Simulation summary

Na₂LiNiCl₆ in P1, no. 1 / r²SCAN+U / mean electron mass 9.60 m_e
Cs₂SiTe₂Se in C2/m, no. 12 / r²SCAN+rVV10 / mean electron mass 1.40 m_e
C₁₄H₁₁BrN₂O₄ in P1̄, no. 2 / r²SCAN+rVV10 / mean electron mass 7.80 m_e
Y₄RuCl₄ in C2/c, no. 15 / r²SCAN+rVV10 / mean electron mass 3.00 m_e
Y3CuGeS7 in P63 / r2SCAN meta-GGA / mean electron mass 0.79 m_e
NH₂TeF₅ in P2₁, no. 4 / r²SCAN+rVV10 / mean electron mass 0.91 m_e
Pb₂SnAs₂S₆ in P3̄, no. 147 / r²SCAN+rVV10 / mean electron mass 0.75 m_e
Zn2VWO6 in P21/c / r²SCAN+U / mean electron mass 2.00 m_e
Rb₂NpSe₃ in C2/m, no. 12 / r²SCAN+rVV10 / mean electron mass 33.00 m_e
Tl₃LaEr₂Te₆ in C2/m, no. 12 / r²SCAN+rVV10 / mean electron mass 0.70 m_e
Ba₄LaRu₃O₁₂ in C2/m, no. 12 / r2SCAN meta-GGA / mean electron mass 4.30 m_e
Cs2Rb3KCl6 in C2/m / r²SCAN+rVV10 / mean electron mass 0.43 m_e
Cs2Al(NO3)5 in P3121 / r2SCAN meta-GGA / mean electron mass 14.00 m_e
K₂NpGeSe₄ in P2/m, no. 10 / r²SCAN+rVV10 / mean electron mass 10.00 m_e
K₃CrPu₂S₆ in C2/m, no. 12 / r2SCAN meta-GGA / mean electron mass 3.00 m_e
MgWO4 in I41/amd / r2SCAN meta-GGA / mean electron mass 1.80 m_e
MnOCl in P21/m / r²SCAN+U+rVV10 / mean electron mass 0.89 m_e
TlAsO₃ in R3̄, no. 148 / r²SCAN+rVV10 / mean electron mass 0.88 m_e
CsK₂LiCl₄ in Cmcm, no. 63 / r²SCAN+rVV10 / mean electron mass 0.46 m_e
Cs₂LiSrBr₅ in Cmc2₁, no. 36 / r²SCAN+rVV10 / mean electron mass 0.43 m_e
Bi₁₇W₃O₃₃ in P1, no. 1 / r²SCAN+U / mean electron mass 2.10 m_e
GeH₃SCl₃ in Cm, no. 8 / r²SCAN+rVV10 / mean electron mass 0.65 m_e
Mg₂SCl₂ in P3̄m1, no. 164 / r²SCAN+rVV10 / mean electron mass 0.51 m_e
FeGa2S4 in I-4 / r2SCAN meta-GGA / mean electron mass 5.00 m_e
RbNiPdF₆ in C2, no. 5 / r²SCAN+U / mean electron mass 27.00 m_e
InAsO₃ in R3m, no. 160 / r2SCAN meta-GGA / mean electron mass 0.50 m_e
C10H17Br2N3 in P21 / r²SCAN+rVV10 / mean electron mass 11.00 m_e
Na2LiPSe4 in I-4 / r²SCAN+rVV10 / mean electron mass 0.71 m_e
Tl₂AgIrCl₆ in Fm3̄m, no. 225 / r²SCAN+rVV10 / mean electron mass 0.41 m_e
K₂BaNpS₄ in P2/m, no. 10 / r²SCAN+rVV10 / mean electron mass 9.50 m_e
Cu₂GaAlO₄ in P3̄m1, no. 164 / r2SCAN meta-GGA / mean electron mass 0.59 m_e
CsAlP₂Se₃S₄ in C2, no. 5 / r²SCAN+rVV10 / mean electron mass 0.82 m_e